DFT results

Calculations on Ca at the Ti position in ramsdellite-type O2Ti (6.25% Ca) with HSE06 (remark: doubtful) yield a net spin moment of the cell of 1.999 μB.